Computed values

We ran DFT (r2SCAN) on Ti3GaC [Pm-3m] and found that its cell volume per atom is 14.2 Å^3/atom.